Relaxed structures from a DFT study of Mo on Ga's site in GaAlSb2 (P-4m2)

They can include metastable forms and reference structures, such as a clean host or a free molecule. Learned potentials proposed many of the starting structures, and made any amorphous part.

A periodic cell (Al12Ga11MoSb24, charge +1, net moment 2 μB), relaxed in HSE06:
48
Lattice="-4.3383 -8.6766 -6.1288 4.3383 -8.6766 6.1288 -8.6766 4.3383 6.1288" pbc="T T T"
Mo -4.336 -8.667 -6.069
Al -6.535 -6.512 -3.054
Sb -2.182 -13.012 -1.531
Sb -6.497 -8.679 -1.53
Sb -2.173 -8.675 -1.534
Sb -6.52 -4.341 -1.53
Sb -2.182 -4.332 -1.535
Ga -4.334 -8.674 0.002
Ga -8.671 -4.345 0.028
Ga -4.348 -4.344 0
Sb -0.005 -15.119 1.535
Sb -4.336 -10.844 1.527
Sb 0.005 -10.835 1.533
Sb -8.668 -6.523 1.524
Sb -4.332 -6.507 1.519
Sb 0.012 -6.52 1.531
Sb -8.672 -2.161 1.518
Sb -4.34 -2.178 1.52
Sb -0.006 -2.229 1.523
Al -6.516 -10.832 3.049
Al -2.17 -10.852 3.066
Al -10.829 -6.502 3.061
Al -6.497 -6.504 3.058
Al -2.166 -6.505 3.059
Al -10.823 -2.169 3.063
Al -6.506 -2.18 3.055
Al -2.192 -2.172 3.075
Sb -6.522 -13.014 4.609
Sb -6.489 -8.677 4.583
Sb -2.162 -8.678 4.587
Sb 2.178 -8.676 4.622
Sb -6.508 -4.341 4.59
Sb -2.175 -4.345 4.596
Sb -6.494 -0.011 4.581
Ga -4.328 -8.678 6.12
Ga -8.669 -8.629 6.072
Ga -8.673 -4.338 6.114
Ga -4.344 -4.341 6.12
Ga -0.012 -4.327 6.13
Ga -8.671 -0.046 6.072
Ga -4.334 -0.004 6.12
Ga -0.024 -8.677 6.156
Sb -4.338 -6.509 7.639
Sb -4.336 -2.174 7.637
Sb -0.015 -6.493 7.655
Al -6.489 -6.521 9.18
Al -2.188 -6.524 9.186
Al -6.485 -2.15 9.184

A periodic cell (Al12Ga11MoSb24, net moment 3 μB), relaxed in HSE06:
48
Lattice="-4.3383 -8.6766 -6.1288 4.3383 -8.6766 6.1288 -8.6766 4.3383 6.1288" pbc="T T T"
Al -2.182 -10.851 -3.049
Al -6.563 -6.476 -3
Al -2.174 -6.474 -3.042
Sb -2.158 -13.028 -1.531
Sb -6.515 -8.668 -1.514
Sb -2.159 -8.663 -1.542
Sb -6.542 -4.306 -1.489
Sb -2.175 -4.315 -1.503
Ga -4.324 -8.656 -0.017
Ga 0 -8.674 0.001
Mo -12.887 -4.313 0.03
Ga -8.734 -4.329 -0.001
Ga -4.354 -4.33 0.019
Ga -0.001 -4.297 0.007
Sb 0.02 -10.859 1.516
Sb -4.304 -10.831 1.485
Sb -8.703 -6.507 1.52
Sb -4.345 -6.506 1.529
Sb 0.015 -6.498 1.523
Sb -8.711 -2.156 1.515
Sb -4.351 -2.164 1.537
Sb -0.059 -15.168 1.634
Sb -0.062 -2.161 1.604
Al -6.482 -10.821 2.986
Al -2.155 -10.85 3.056
Al -6.527 -6.514 3.059
Al -2.164 -6.512 3.06
Al -6.537 -2.166 3.054
Al -2.219 -2.186 3.125
Sb -6.471 -13.022 4.438
Sb -6.51 -8.699 4.577
Sb -2.13 -8.685 4.588
Sb 2.259 -8.696 4.602
Sb -2.187 -4.367 4.621
Sb -6.519 -4.339 4.586
Sb -6.524 0.008 4.583
Ga -8.67 -8.719 6.129
Ga -4.326 -8.688 6.09
Ga 0.065 -8.7 6.102
Ga -4.359 -4.36 6.13
Ga 0.006 -4.346 6.122
Ga -4.359 0.003 6.122
Sb -4.342 -6.539 7.631
Sb 0.024 -6.532 7.617
Sb -4.344 -2.174 7.627
Al -2.148 -6.547 9.117
Al -6.488 -6.523 9.181
Al -6.487 -2.176 9.191

A periodic cell (Al12Ga11MoSb24, charge -1), relaxed in HSE06 with forces of up to 0.14 eV/Å left:
48
Lattice="-4.3383 -8.6766 -6.1288 4.3383 -8.6766 6.1288 -8.6766 4.3383 6.1288" pbc="T T T"
Al -2.191 -10.864 -3.072
Al -6.509 -6.492 -3.068
Al -2.183 -6.48 -3.074
Sb -2.172 -8.67 -1.561
Sb -2.171 -13.03 -1.542
Sb -6.52 -8.67 -1.54
Sb -6.521 -4.333 -1.525
Sb -2.162 -4.324 -1.537
Ga -0.017 -13.052 0.005
Ga -4.336 -8.667 -0.025
Ga -0.023 -8.676 -0.004
Ga -8.708 -4.334 -0.024
Ga -4.338 -4.325 -0.012
Ga -0.01 -4.307 0.01
Sb -0.006 -15.225 1.526
Sb -0.006 -10.858 1.497
Sb -4.338 -10.837 1.5
Sb -8.692 -6.506 1.517
Sb -4.343 -6.501 1.512
Sb -0.006 -6.501 1.504
Sb -8.694 -2.165 1.51
Sb -4.343 -2.162 1.522
Sb -0.013 -2.126 1.519
Al -6.504 -10.861 3.044
Al 2.148 -10.846 3.049
Al -6.523 -2.165 3.048
Al -2.17 -10.852 3.052
Al -6.521 -6.51 3.053
Al -2.172 -6.512 3.057
Al 2.151 -6.523 3.054
Al -2.167 -2.181 3.068
Sb -6.548 -13.016 4.592
Sb -6.537 -8.687 4.573
Sb -2.186 -8.685 4.59
Sb 2.179 -8.69 4.593
Sb -6.526 -4.336 4.586
Sb -2.194 -4.349 4.603
Sb -6.527 0.002 4.58
Ga -4.366 -8.679 6.106
Ga 0.002 -8.68 6.101
Mo 4.32 -8.67 6.109
Ga -4.362 -4.348 6.133
Ga -0.005 -4.344 6.117
Ga -4.357 0.003 6.116
Sb -4.353 -6.523 7.646
Sb -0.007 -6.516 7.639
Sb -4.354 -2.165 7.64
Al -2.169 -6.498 9.18

A periodic cell (Al12Ga11MoSb24, charge -1, net moment 4 μB), relaxed in HSE06:
48
Lattice="-4.3383 -8.6766 -6.1288 4.3383 -8.6766 6.1288 -8.6766 4.3383 6.1288" pbc="T T T"
Al -2.162 -10.873 -3.036
Al -6.522 -6.481 -3.049
Al -2.169 -6.468 -3.04
Sb -2.158 -8.668 -1.554
Sb -2.177 -13.057 -1.54
Sb -6.522 -8.668 -1.536
Sb -6.49 -4.315 -1.515
Sb -2.149 -4.293 -1.527
Ga -0.032 -13.098 0.011
Ga -4.33 -8.662 -0.032
Ga -0.017 -8.676 -0.005
Ga -8.669 -4.325 -0.023
Ga -4.318 -4.32 -0.004
Ga 0.003 -4.26 0.012
Sb -0.017 -10.88 1.478
Sb -4.333 -10.834 1.48
Sb -8.693 -6.5 1.512
Sb -4.353 -6.502 1.512
Sb -0.029 -6.475 1.477
Sb -8.699 -2.164 1.519
Sb -4.341 -2.155 1.521
Sb -0.004 -15.217 1.611
Sb 0.01 -2.145 1.615
Al -6.489 -10.864 3.026
Al -2.174 -10.849 3.045
Al 2.13 -10.836 3.03
Al 2.121 -6.521 3.025
Al -6.529 -6.519 3.057
Al -2.182 -6.511 3.052
Al -6.522 -2.157 3.052
Al -2.178 -2.182 3.083
Sb -6.43 -13.017 4.534
Sb 2.071 -8.677 4.52
Sb -6.552 -8.702 4.58
Sb -2.227 -8.684 4.582
Sb -2.204 -4.357 4.606
Sb -6.527 -4.337 4.582
Sb -6.514 0.018 4.584
Ga -4.387 -8.679 6.113
Ga -0.033 -8.691 6.071
Ga -4.368 -4.356 6.135
Ga -0.011 -4.354 6.116
Ga -4.35 -0.004 6.128
Sb 0.01 -6.539 7.619
Sb -4.354 -6.523 7.659
Sb -4.356 -2.179 7.652
Al -2.145 -6.496 9.158
Mo -4.357 -4.343 12.199

A periodic cell (Al12Ga11MoSb24, charge -2, net moment 3 μB), relaxed in HSE06:
48
Lattice="-4.3383 -8.6766 -6.1288 4.3383 -8.6766 6.1288 -8.6766 4.3383 6.1288" pbc="T T T"
Al -6.5 -6.486 -3.059
Al -2.182 -10.869 -3.031
Al -2.178 -6.467 -3.033
Sb -2.155 -13.058 -1.536
Sb -6.525 -8.663 -1.529
Sb -2.154 -8.665 -1.548
Sb -6.48 -4.312 -1.527
Sb -2.113 -4.291 -1.526
Ga -4.328 -8.661 -0.028
Ga -0.024 -8.675 0.016
Ga -8.664 -4.326 -0.033
Ga -4.298 -4.315 -0.018
Ga -0.036 -13.175 0.084
Ga 0.012 -4.191 0.085
Sb -0.019 -10.891 1.455
Sb -4.335 -10.837 1.481
Sb -8.701 -6.501 1.521
Sb -4.359 -6.496 1.511
Sb -0.031 -6.468 1.462
Sb -8.703 -2.162 1.519
Sb -4.339 -2.16 1.528
Sb 0.006 -15.374 1.598
Sb 0.012 -1.99 1.591
Al -6.492 -10.856 3.031
Al -2.165 -10.84 3.038
Al 2.115 -10.848 3.025
Al -2.18 -6.519 3.044
Al 2.106 -6.519 3.031
Al -6.536 -6.525 3.066
Al -6.526 -2.15 3.056
Al -2.158 -2.166 3.076
Sb -6.435 -13.016 4.528
Sb 2.067 -8.688 4.507
Sb -6.577 -8.703 4.59
Sb -2.227 -8.682 4.588
Sb -2.202 -4.356 4.59
Sb -6.534 -4.336 4.586
Sb -6.527 0.016 4.596
Ga -4.399 -8.678 6.107
Ga -0.027 -8.695 6.075
Ga -4.363 -4.356 6.129
Ga -0.003 -4.356 6.104
Ga -4.355 -0.003 6.132
Sb 0.013 -6.535 7.62
Sb -4.356 -6.523 7.66
Sb -4.364 -2.18 7.654
Al -2.142 -6.504 9.164
Mo -4.364 -4.34 12.115

A periodic cell (Al12Ga11MoSb24, charge -2, net moment 5 μB), relaxed in HSE06 with forces of up to 0.15 eV/Å left:
48
Lattice="-4.3383 -8.6766 -6.1288 4.3383 -8.6766 6.1288 -8.6766 4.3383 6.1288" pbc="T T T"
Al -6.487 -6.468 -3.075
Al -2.197 -10.888 -3.049
Al -2.187 -6.437 -3.044
Sb -6.512 -8.665 -1.554
Sb -2.164 -8.66 -1.583
Sb -2.167 -13.064 -1.536
Sb -6.487 -4.314 -1.515
Sb -2.128 -4.286 -1.507
Ga -0.049 -13.069 0.042
Ga -4.322 -8.658 -0.039
Ga -0.031 -8.676 -0.013
Ga -8.666 -4.32 -0.025
Ga -4.31 -4.313 -0.006
Ga 0 -4.293 0.051
Sb -0.034 -10.854 1.469
Sb -4.337 -10.832 1.472
Sb -8.703 -6.502 1.519
Sb -4.354 -6.498 1.513
Sb -0.032 -6.508 1.483
Sb -8.7 -2.16 1.53
Sb -4.335 -2.152 1.522
Sb 0.016 -15.16 1.581
Sb 0.003 -2.193 1.579
Al -6.484 -10.865 3.042
Al -2.18 -10.845 3.041
Al 2.105 -10.839 3.033
Al 2.106 -6.549 3.048
Al -6.534 -6.52 3.061
Al -2.184 -6.518 3.054
Al -2.154 -2.193 3.067
Al -6.515 -2.149 3.055
Sb -6.416 -13.015 4.527
Sb 2.086 -8.704 4.516
Sb -6.573 -8.695 4.592
Sb -2.242 -8.687 4.588
Sb -2.209 -4.359 4.608
Sb -6.524 -4.334 4.588
Sb -6.525 0.016 4.601
Ga -4.402 -8.675 6.119
Ga -0.02 -8.695 6.05
Ga -0.006 -4.361 6.109
Ga -4.342 -0.007 6.126
Ga -4.365 -4.357 6.15
Sb 0.021 -6.546 7.611
Sb -4.358 -6.527 7.676
Sb -4.362 -2.175 7.667
Al -2.128 -6.492 9.169
Mo -4.34 -4.337 12.179

A periodic cell (Al12Ga11MoSb24, charge +3), relaxed in HSE06 with forces of up to 0.10 eV/Å left:
48
Lattice="-4.3383 -8.6766 -6.1288 4.3383 -8.6766 6.1288 -8.6766 4.3383 6.1288" pbc="T T T"
Al -6.524 -6.549 -3.074
Sb -6.519 -4.361 -1.571
Sb -2.196 -12.995 -1.524
Sb -6.487 -8.687 -1.522
Sb -2.175 -8.671 -1.5
Sb -2.189 -4.321 -1.512
Mo -0.031 -17.294 0.045
Ga -4.355 -12.988 -0.001
Ga -4.346 -8.682 0.015
Ga -8.632 -4.368 0.036
Ga -4.367 -4.362 -0.004
Sb 0.003 -2.125 1.445
Sb 0.042 -15.116 1.497
Sb -4.35 -10.859 1.546
Sb -0.003 -10.814 1.546
Sb -8.675 -6.549 1.524
Sb -4.338 -6.512 1.524
Sb -8.658 -2.169 1.504
Sb -4.341 -2.195 1.521
Sb 0.005 -6.513 1.554
Al -6.533 -10.826 3.04
Al -6.497 -6.513 3.047
Al -2.18 -10.851 3.061
Al -10.815 -6.484 3.071
Al -2.178 -6.497 3.059
Al -10.78 -2.18 3.084
Al -6.507 -2.199 3.059
Al -2.201 -2.169 3.074
Sb -6.472 -8.687 4.583
Sb -2.163 -8.676 4.568
Sb -6.5 -4.356 4.602
Sb -2.158 -4.34 4.583
Sb -6.489 -0.015 4.599
Sb -6.616 -13.053 4.683
Sb 2.198 -8.682 4.682
Ga -8.658 -8.581 6.042
Ga -4.319 -8.676 6.119
Ga -8.653 -4.321 6.117
Ga -4.326 -4.332 6.098
Ga -8.661 -0.069 6.067
Ga -4.325 -0.024 6.112
Ga -0.089 -8.677 6.196
Sb -4.334 -6.499 7.621
Sb -4.347 -2.193 7.642
Sb -0.008 -6.475 7.654
Al -2.187 -6.559 9.157
Al -6.476 -6.536 9.157
Al -6.483 -2.12 9.187

A periodic cell (Al12Ga11MoSb24, charge +3, net moment 2 μB), relaxed in HSE06:
48
Lattice="-4.3383 -8.6766 -6.1288 4.3383 -8.6766 6.1288 -8.6766 4.3383 6.1288" pbc="T T T"
Al -6.525 -6.517 -3.075
Sb -2.177 -12.993 -1.512
Sb -6.498 -8.683 -1.522
Sb -2.156 -8.677 -1.519
Sb -6.51 -4.359 -1.521
Sb -2.164 -4.35 -1.525
Mo -0.015 -17.323 0.011
Ga -4.322 -8.681 -0.033
Ga 0.005 -8.668 0.008
Ga -8.666 -4.346 -0.007
Ga -4.332 -4.345 -0.036
Sb -0.001 -15.121 1.541
Sb 0.007 -10.835 1.547
Sb -8.671 -6.525 1.529
Sb -4.327 -6.51 1.544
Sb 0.009 -6.504 1.547
Sb -8.675 -2.181 1.525
Sb -4.344 -2.191 1.536
Sb 0.003 -2.195 1.519
Sb -4.329 -10.841 1.55
Al -6.508 -10.842 3.049
Al -10.834 -6.5 3.044
Al -6.498 -6.508 3.039
Al -10.824 -2.172 3.05
Al -6.508 -2.179 3.041
Al -2.179 -2.17 3.043
Al -2.159 -10.85 3.06
Al -2.159 -6.505 3.055
Sb -6.494 -13.023 4.592
Sb -6.502 -8.673 4.6
Sb -2.186 -8.684 4.611
Sb 2.132 -8.676 4.606
Sb -6.519 -4.343 4.615
Sb -2.18 -4.326 4.616
Sb -6.503 -0.02 4.601
Ga -4.345 -8.67 6.108
Ga -0.038 -8.676 6.14
Ga -8.67 -8.626 6.092
Ga -4.348 -4.343 6.099
Ga -0.007 -4.33 6.107
Ga -8.668 -0.025 6.095
Ga -4.334 -0.019 6.092
Sb -4.34 -6.51 7.665
Sb -0.011 -6.502 7.667
Sb -4.339 -2.174 7.668
Al -6.495 -6.519 9.181
Al -2.179 -6.526 9.182
Al -6.497 -2.147 9.187

A periodic cell (Al12Ga11MoSb24, charge -3), relaxed in HSE06 with forces of up to 0.14 eV/Å left:
48
Lattice="-4.3383 -8.6766 -6.1288 4.3383 -8.6766 6.1288 -8.6766 4.3383 6.1288" pbc="T T T"
Al -2.252 -10.867 -3.054
Al -2.249 -6.453 -3.048
Al -6.524 -6.445 -3.045
Sb -6.524 -8.647 -1.551
Sb -2.168 -13.042 -1.537
Sb -2.151 -8.658 -1.548
Sb -6.502 -4.278 -1.483
Sb -2.131 -4.305 -1.508
Ga -4.329 -8.655 -0.037
Ga -0.026 -8.682 0.041
Ga -8.681 -4.321 0.013
Ga -4.308 -4.297 0.021
Ga -0.045 -13.134 0.099
Ga 0.003 -4.231 0.108
Sb -0.059 -15.371 1.549
Sb 0.014 -10.87 1.521
Sb -4.329 -10.835 1.468
Sb -8.719 -6.509 1.542
Sb -4.359 -6.501 1.522
Sb 0.003 -6.5 1.527
Sb -8.733 -2.155 1.547
Sb -4.347 -2.137 1.541
Sb -0.047 -1.968 1.512
Al -6.498 -10.815 2.997
Al -2.175 -10.827 3.054
Al 2.159 -10.801 3.102
Al 2.152 -6.582 3.111
Al -6.54 -6.528 3.077
Al -2.184 -6.538 3.064
Al -6.538 -2.151 3.061
Al -2.163 -2.182 3.079
Sb -6.349 -13.017 4.41
Sb -6.581 -8.699 4.599
Sb -2.181 -8.689 4.606
Sb -2.204 -4.373 4.603
Sb -6.541 -4.335 4.597
Sb -6.545 0.015 4.599
Sb 2.421 -8.702 4.692
Mo -8.395 -12.989 6.026
Ga 0.12 -8.719 6.007
Ga -4.379 -8.697 6.092
Ga -4.366 -4.37 6.135
Ga -0.004 -4.387 6.125
Ga -4.356 0.005 6.114
Sb 0.02 -6.576 7.609
Sb -4.375 -6.548 7.647
Sb -4.378 -2.168 7.638
Al -2.153 -6.54 9.122

A periodic cell (Al12Ga11MoSb24, charge -1, net moment 2 μB), relaxed in HSE06:
48
Lattice="-4.3383 -8.6766 -6.1288 4.3383 -8.6766 6.1288 -8.6766 4.3383 6.1288" pbc="T T T"
Al -2.19 -10.857 -3.044
Al -6.539 -6.477 -3.014
Al -2.178 -6.474 -3.041
Sb -2.149 -13.037 -1.532
Sb -6.52 -8.665 -1.513
Sb -2.152 -8.664 -1.541
Sb -6.518 -4.306 -1.497
Sb -2.15 -4.312 -1.512
Ga -4.321 -8.656 -0.019
Ga -0.005 -8.678 0.014
Ga -8.72 -4.326 -0.023
Ga -4.33 -4.321 0.01
Ga -0.011 -13.109 0.057
Ga -0.003 -4.255 0.059
Sb 0.014 -10.87 1.505
Sb -4.31 -10.832 1.486
Sb -8.704 -6.5 1.523
Sb -4.346 -6.501 1.53
Sb 0.007 -6.495 1.51
Sb -8.707 -2.16 1.515
Sb -4.342 -2.155 1.535
Sb -0.041 -15.271 1.619
Sb -0.046 -2.074 1.591
Al -6.485 -10.823 2.999
Al -2.154 -10.843 3.056
Al -6.531 -6.516 3.065
Al -2.163 -6.519 3.06
Al 2.164 -6.527 3.065
Al -6.531 -2.158 3.055
Al -2.196 -2.179 3.113
Sb -6.467 -13.018 4.45
Sb -6.541 -8.698 4.587
Sb -2.153 -8.684 4.598
Sb 2.26 -8.701 4.589
Sb -2.187 -4.365 4.614
Sb -6.523 -4.335 4.588
Sb -6.534 0.011 4.593
Mo -8.565 -12.999 6.103
Ga -4.35 -8.687 6.093
Ga 0.069 -8.697 6.075
Ga -4.357 -4.356 6.132
Ga 0.011 -4.352 6.119
Ga -4.363 0.006 6.127
Sb -4.343 -6.536 7.637
Sb 0.026 -6.539 7.619
Sb -4.353 -2.17 7.637
Al -2.143 -6.538 9.13
Al -6.504 -6.515 9.179

A periodic cell (Al12Ga11MoSb24, charge -1, net moment 4 μB), relaxed in HSE06:
48
Lattice="-4.3383 -8.6766 -6.1288 4.3383 -8.6766 6.1288 -8.6766 4.3383 6.1288" pbc="T T T"
Al -2.158 -10.869 -3.02
Al -6.523 -6.475 -3.03
Al -2.159 -6.461 -3.024
Sb -2.157 -13.056 -1.527
Sb -6.517 -8.664 -1.522
Sb -2.15 -8.662 -1.54
Sb -6.479 -4.309 -1.501
Sb -2.137 -4.292 -1.503
Ga -0.015 -13.105 0.027
Ga -4.322 -8.657 -0.021
Ga -0.006 -8.675 0.009
Ga -8.665 -4.326 -0.018
Ga -4.31 -4.321 0.013
Ga 0.013 -4.254 0.034
Sb 0.005 -10.881 1.49
Sb -4.315 -10.834 1.485
Sb -8.697 -6.501 1.519
Sb -4.346 -6.502 1.527
Sb -0.013 -6.475 1.493
Sb -8.699 -2.162 1.519
Sb -4.337 -2.153 1.531
Sb 0 -15.214 1.639
Sb 0.013 -2.138 1.633
Al -6.479 -10.859 3.017
Al -2.157 -10.85 3.049
Al 2.151 -10.841 3.042
Al 2.136 -6.527 3.044
Al -6.531 -6.52 3.062
Al -2.171 -6.512 3.06
Al -6.524 -2.156 3.055
Al -2.179 -2.177 3.098
Sb -6.401 -13.026 4.508
Sb 2.12 -8.684 4.541
Sb -6.542 -8.705 4.581
Sb -2.2 -8.686 4.586
Sb -2.191 -4.357 4.614
Sb -6.524 -4.337 4.586
Sb -6.515 0.015 4.591
Mo -8.631 -13.009 6.089
Ga -4.369 -8.683 6.105
Ga 0.001 -8.697 6.071
Ga -4.361 -4.355 6.135
Ga 0.004 -4.355 6.121
Ga -4.351 -0.003 6.134
Sb 0.026 -6.543 7.618
Sb -4.344 -6.528 7.651
Sb -4.352 -2.179 7.653
Al -2.134 -6.513 9.145

A periodic cell (Al12Ga11MoSb24, charge -2, net moment 1 μB), relaxed in HSE06:
48
Lattice="-4.3383 -8.6766 -6.1288 4.3383 -8.6766 6.1288 -8.6766 4.3383 6.1288" pbc="T T T"
Al -2.215 -10.866 -3.054
Al -2.205 -6.462 -3.052
Al -6.516 -6.469 -3.041
Sb -2.151 -8.662 -1.552
Sb -2.151 -13.04 -1.537
Sb -6.519 -8.659 -1.532
Sb -6.51 -4.305 -1.498
Sb -2.134 -4.312 -1.516
Ga -4.322 -8.656 -0.031
Ga -0.016 -8.678 0.022
Ga -8.701 -4.323 -0.014
Ga -4.316 -4.313 0.002
Ga -0.018 -13.11 0.063
Ga 0.002 -4.257 0.072
Sb 0.012 -10.871 1.502
Sb -4.318 -10.833 1.479
Sb -8.705 -6.502 1.53
Sb -4.346 -6.499 1.522
Sb 0.007 -6.497 1.514
Sb -8.71 -2.158 1.527
Sb -4.34 -2.154 1.536
Sb -0.034 -2.047 1.544
Sb -0.033 -15.298 1.573
Al -6.481 -10.843 3.015
Al -2.159 -10.842 3.053
Al 2.157 -10.83 3.072
Al 2.156 -6.555 3.083
Al -6.53 -6.52 3.067
Al -2.168 -6.521 3.061
Al -6.529 -2.154 3.057
Al -2.166 -2.181 3.089
Sb -6.456 -13.019 4.491
Sb -6.548 -8.698 4.587
Sb -2.168 -8.686 4.599
Sb 2.284 -8.703 4.635
Sb -2.197 -4.362 4.612
Sb -6.526 -4.335 4.592
Sb -6.533 0.013 4.595
Mo -8.554 -12.997 6.086
Ga -4.361 -8.685 6.101
Ga 0.068 -8.699 6.065
Ga -4.36 -4.361 6.142
Ga 0.008 -4.361 6.115
Ga -4.356 0.004 6.124
Sb 0.02 -6.542 7.62
Sb -4.357 -2.169 7.646
Sb -4.354 -6.538 7.654
Al -2.143 -6.518 9.146

A periodic cell (Al12Ga11MoSb24, charge -2, net moment 5 μB), relaxed in HSE06:
48
Lattice="-4.3383 -8.6766 -6.1288 4.3383 -8.6766 6.1288 -8.6766 4.3383 6.1288" pbc="T T T"
Al -6.487 -6.459 -3.061
Al -2.197 -10.889 -3.043
Al -2.186 -6.433 -3.037
Sb -6.506 -8.662 -1.551
Sb -2.157 -8.658 -1.581
Sb -2.148 -13.062 -1.525
Sb -6.48 -4.308 -1.5
Sb -2.116 -4.29 -1.491
Ga -4.314 -8.656 -0.039
Ga -0.024 -8.672 -0.007
Mo -12.948 -4.33 -0.011
Ga -8.67 -4.319 -0.023
Ga -4.301 -4.314 0.004
Ga -0.028 -13.05 0.053
Ga 0.012 -4.307 0.067
Sb -4.32 -10.829 1.475
Sb -0.01 -10.843 1.484
Sb -8.704 -6.501 1.519
Sb -4.345 -6.5 1.52
Sb -0.012 -6.515 1.502
Sb -8.704 -2.16 1.531
Sb -4.331 -2.152 1.53
Sb 0.016 -15.134 1.601
Sb 0 -2.21 1.597
Al -6.471 -10.859 3.036
Al -2.164 -10.845 3.048
Al 2.128 -10.836 3.054
Al 2.131 -6.557 3.07
Al -6.532 -6.521 3.06
Al -2.173 -6.522 3.063
Al -6.518 -2.151 3.054
Al -2.156 -2.196 3.082
Sb -6.405 -13.016 4.51
Sb -6.558 -8.694 4.593
Sb -2.215 -8.69 4.598
Sb 2.153 -8.708 4.552
Sb -2.2 -4.363 4.619
Sb -6.521 -4.335 4.589
Sb -6.523 0.011 4.604
Ga -4.383 -8.677 6.119
Ga 0.019 -8.698 6.051
Ga 0.009 -4.361 6.116
Ga -4.338 -0.006 6.126
Ga -4.361 -4.361 6.155
Sb 0.031 -6.55 7.616
Sb -4.35 -6.532 7.678
Sb -4.352 -2.175 7.667
Al -2.122 -6.501 9.166

A periodic cell (Al12Ga11MoSb24, net moment 1 μB), relaxed in HSE06:
48
Lattice="-4.3383 -8.6766 -6.1288 4.3383 -8.6766 6.1288 -8.6766 4.3383 6.1288" pbc="T T T"
Mo -4.342 -8.673 -6.114
Al -6.519 -6.504 -3.059
Sb -2.169 -13.02 -1.529
Sb -6.504 -8.674 -1.53
Sb -2.166 -8.675 -1.536
Sb -6.506 -4.338 -1.526
Sb -2.159 -4.328 -1.535
Ga -4.332 -8.672 -0.003
Ga 0 -8.677 -0.001
Ga -8.68 -4.34 -0.008
Ga -4.331 -4.335 -0.005
Sb 0.004 -15.191 1.54
Sb -4.334 -10.842 1.523
Sb 0.004 -10.846 1.521
Sb -8.67 -6.511 1.52
Sb -4.334 -6.504 1.52
Sb 0.007 -6.511 1.521
Sb -8.674 -2.167 1.515
Sb -4.337 -2.168 1.518
Sb 0.001 -2.165 1.532
Al -6.51 -10.842 3.053
Al -2.165 -10.85 3.066
Al -10.833 -6.512 3.067
Al -6.504 -6.507 3.061
Al -2.166 -6.51 3.061
Al -10.827 -2.163 3.067
Al -6.508 -2.171 3.054
Al -2.18 -2.171 3.072
Sb -6.53 -13.014 4.603
Sb -6.513 -8.681 4.587
Sb -2.175 -8.68 4.594
Sb 2.182 -8.682 4.605
Sb -6.512 -4.337 4.59
Sb -2.177 -4.344 4.597
Sb -6.506 -0.005 4.588
Ga -8.677 -8.682 6.124
Ga -4.345 -8.679 6.119
Ga -0.005 -8.676 6.121
Ga -4.346 -4.343 6.126
Ga -0.004 -4.334 6.128
Ga -8.671 0.001 6.122
Ga -4.34 -0.001 6.124
Sb -4.338 -6.513 7.645
Sb -0.007 -6.505 7.649
Sb -4.341 -2.172 7.643
Al -6.501 -6.515 9.181
Al -2.174 -6.514 9.188
Al -6.502 -2.163 9.188

A periodic cell (Al12Ga11MoSb24, charge +1, net moment 2 μB), relaxed in DD-RSH-CAM:
48
Lattice="-4.3383 -8.6766 -6.1288 4.3383 -8.6766 6.1288 -8.6766 4.3383 6.1288" pbc="T T T"
Mo -4.335 -8.667 -6.062
Al -6.534 -6.512 -3.055
Sb -2.183 -13.011 -1.538
Sb -6.496 -8.68 -1.537
Sb -2.173 -8.675 -1.542
Sb -6.522 -4.341 -1.535
Sb -2.184 -4.332 -1.541
Ga -4.334 -8.674 0.002
Ga -8.677 -4.345 0.025
Ga -4.349 -4.345 0
Sb -0.006 -15.118 1.539
Sb -4.337 -10.844 1.533
Sb 0.005 -10.836 1.54
Sb -8.668 -6.523 1.53
Sb -4.332 -6.507 1.525
Sb 0.013 -6.519 1.538
Sb -8.672 -2.162 1.524
Sb -4.34 -2.177 1.525
Sb -0.007 -2.229 1.527
Al -2.17 -10.853 3.066
Al -6.517 -10.834 3.05
Al -10.831 -6.502 3.059
Al -6.497 -6.504 3.057
Al -2.166 -6.505 3.059
Al -10.825 -2.169 3.061
Al -6.506 -2.18 3.055
Al -2.191 -2.172 3.073
Sb -6.531 -13.013 4.604
Sb -6.487 -8.677 4.577
Sb -2.159 -8.678 4.581
Sb 2.188 -8.675 4.619
Sb -6.509 -4.341 4.584
Sb -2.175 -4.344 4.59
Sb -6.493 -0.01 4.574
Ga -4.326 -8.678 6.12
Ga -8.668 -8.63 6.071
Ga -8.673 -4.338 6.114
Ga -4.344 -4.341 6.12
Ga -0.011 -4.327 6.13
Ga -8.671 -0.046 6.07
Ga -4.333 -0.004 6.12
Ga -0.017 -8.677 6.154
Sb -4.338 -6.509 7.645
Sb -4.336 -2.175 7.644
Sb -0.016 -6.494 7.661
Al -6.488 -6.518 9.182
Al -2.189 -6.522 9.187
Al -6.484 -2.152 9.186

A periodic cell (Al12Ga11MoSb24, net moment 3 μB), relaxed in DD-RSH-CAM:
48
Lattice="-4.3383 -8.6766 -6.1288 4.3383 -8.6766 6.1288 -8.6766 4.3383 6.1288" pbc="T T T"
Al -2.184 -10.851 -3.05
Al -6.566 -6.473 -2.996
Al -2.177 -6.473 -3.043
Sb -2.157 -13.029 -1.537
Sb -6.515 -8.669 -1.519
Sb -2.157 -8.662 -1.55
Sb -6.547 -4.303 -1.49
Sb -2.176 -4.315 -1.508
Ga -4.322 -8.655 -0.02
Ga 0 -8.674 0.001
Mo -12.878 -4.312 0.034
Ga -8.746 -4.328 -0.003
Ga -4.355 -4.33 0.02
Ga 0 -4.291 0.007
Sb 0.02 -10.862 1.521
Sb -4.303 -10.829 1.489
Sb -8.704 -6.506 1.525
Sb -4.345 -6.507 1.536
Sb 0.015 -6.495 1.528
Sb -8.712 -2.156 1.521
Sb -4.352 -2.163 1.543
Sb -0.063 -15.171 1.643
Sb -0.066 -2.157 1.612
Al -6.481 -10.82 2.983
Al -2.155 -10.851 3.055
Al -6.528 -6.514 3.059
Al -2.163 -6.512 3.059
Al -6.538 -2.165 3.054
Al -2.222 -2.188 3.127
Sb -6.478 -13.022 4.425
Sb -6.509 -8.699 4.572
Sb -2.126 -8.686 4.582
Sb 2.272 -8.696 4.598
Sb -2.187 -4.37 4.618
Sb -6.519 -4.339 4.58
Sb -6.524 0.008 4.577
Ga -8.669 -8.725 6.13
Ga -4.323 -8.69 6.089
Ga 0.073 -8.701 6.098
Ga -4.36 -4.361 6.131
Ga 0.007 -4.346 6.123
Ga -4.359 0.003 6.122
Sb -4.343 -6.541 7.637
Sb 0.026 -6.535 7.621
Sb -4.345 -2.173 7.634
Al -2.147 -6.548 9.114
Al -6.487 -6.522 9.183
Al -6.487 -2.178 9.192
